DFT results

formula & functional & energy of the quartet relative to the doublet [kJ/mol] \\
\hline
gaseous Ru(NH2)F4 & PW6B95-D3(BJ)//ωB97X-D3(BJ) & 24.3 \\